Calculated properties

formula, symmetry, system, theory, remark, result
trigonal Cu₂Mg₂Ba₃Sb₄, #164, "neutral Ba monovacancy (9-fold site), supercell of 44 atoms", SCAN+rVV10, "doubtful: the moment doesn't fit the electron count, so bands are partly filled on this k-mesh", calculated widest band gap in the vicinity of the Fermi level 0.255 eV; calculated highest occupied to lowest unoccupied eigenvalue gap 0.000 eV
triclinic RuLaBa₂O₆, #2, "Cs-on-Ba substitution, 1 out of 6", AM05, not the ground state, total spin magnetic moment of the cell 7.968 μ_B; highest spin moment of any atom 1.748 μ_B
orthorhombic Al₄PtPd₁₁, #38, -, EAM (force field), doubtful, bulk modulus B 148 GPa
Si5C3, I-42m, "neutral C vacancy (site 1 of 2), 40-atom cell, C-rich", r2SCAN meta-GGA, -, formation energy E_f 3.30 eV
MnCa₂I₆, -, "Br-on-I substitution in a sheet, 1 out of 24", GGA-PBEsol, -, VBM depth below vacuum 5.88 eV
MgBiS2Br, C2/m, -, PET-OMat-S (machine-learned potential), -, "Hill shear modulus 20.13 GPa; polycrystalline Young's modulus (Hill) 50.09 GPa; Poisson's ratio νH in the Hill approximation 0.244; polycrystalline longitudinal elastic wave velocity vl 3.414 km/s; speed of sound (shear waves, polycrystal) 1.986 km/s; elastic Debye temperature θD 225.7 K"
triclinic Ag₂Au₅, #2, "neutral Au-on-Ag antisite, 28-atom cell, Ag-rich growth conditions", GAM, doubtful: it includes the strain energy of another functional's geometry, formation energy E_f 0.08 eV
cubic GaCoSc₂, #225, -, SOGGA, not the ground state; doubtful, highest spin moment of any atom 0.312 μ_B
tetragonal Pd₂Ca₃, #127, -, GGA-PBEsol, -, "elastic stiffness coefficient c33 62.49 GPa; elastic stiffness coefficient c44 30.16 GPa; Poisson's ratio νH in the Hill approximation 0.292; polycrystalline longitudinal elastic wave velocity vl 4.168 km/s; speed of sound (shear waves, polycrystal) 2.258 km/s; elastic Debye temperature θD 258.8 K"
orthorhombic Ba₄SeTe₃, #47, "neutral Ba monovacancy (site 3 of 3), 32-atom supercell, referenced to the pure elements", WC, doubtful: it includes the strain energy of another functional's geometry, formation energy E_f 6.65 eV
monoclinic PbGeSn₄S₄TeSe, #8, -, OFR2, doubtful: it includes the strain energy of another functional's geometry, mixing energy relative to Pb₂Sn₄S₄TeSe and Ge₂Sn₄S₄TeSe in the Cm structure 7.998 meV/atom
orthorhombic PbO (plumbous oxide), #19, "(0 0 1) surface, slab thickness = 13.0 Å", DFT-LDA, -, electron affinity χ 3.15 eV
orthorhombic PtNbSi, #62, -, r2SCAN meta-GGA, -, formation energy from the elements -0.86 eV atom⁻¹
tetragonal ScY₄S₄, #87, "(1 0 0) surface, slab thickness = 8.4 Å", HSE06 hybrid DFT, -, electron work function 2.32 eV
MoNbS₃Se, -, "As-on-Se substitution in a sheet, 1 out of 6", GGA-PBEsol, doubtful, electron work function 5.67 eV
orthorhombic Au₂ZrMg₃, #26, -, GGA-PBEsol, -, electronic density of states near the Fermi level (within about 0.4 eV) 0.514 states/eV per atom
D03 GaFe₃, -, "Cr-on-Fe substitution (next to 8 Fe), 1 out of 24", GGA-PBEsol, doubtful, electronic density of states near the Fermi level (within about 0.4 eV) 1.044 states/eV per atom; spin polarization near the Fermi level -21.35 %; total spin magnetic moment of the cell 41.11 μ_B; highest spin moment of any atom 2.452 μ_B
orthorhombic H₃InNF₃, #39, -, r2SCAN meta-GGA, -, calculated density 3.613 g cm⁻³; mean NN distance 1.529 Å; lattice parameter along the a axis 5.946 Å; b-axis length 5.928 Å; c-axis lattice parameter 9.848 Å; mean interatomic distance between indium and its 6 nearest neighbouring atoms 2.105 Å
monoclinic Au₃InSbBi, #11, "(0 0 1) surface, slab thickness = 8.8 Å", GGA-PBEsol, -, mean NN distance 2.707 Å; height difference between the highest and lowest nuclei in the film 6.713 Å; shortest interatomic distance 2.640 Å
orthorhombic NiMnGe, #62, "(0 0 1) surface, slab thickness = 3.5 Å", HSE06 hybrid DFT, -, electronic density of states near the Fermi level (within about 0.2 eV) 0.286 states/eV per atom; spin polarization near the Fermi level -30.55 %; highest spin moment of any atom 4.270 μ_B
rhombohedral LuCsTe₂, #166, "(11-20) surface, slab thickness = 8.8 Å", r2SCAN meta-GGA, -, electron affinity χ 2.29 eV
ZnKP, -, "(11-20)-oriented film, approximately 8 Å thick, with Rb on the outermost K sites", N12, -, electron affinity χ 1.81 eV
orthorhombic IrMn₃Hf₄, #47, -, SevenNet-0 (machine-learned potential), -, bulk modulus B 173 GPa
trigonal VCrCsCl₆, #149, -, r2SCAN meta-GGA, -, atomic volume 30.1 Å^3/atom